Computed values

## PbSnSbF (space group Amm2, No. 38)
DFT-LDA results
formation energy: -0.69 eV per atom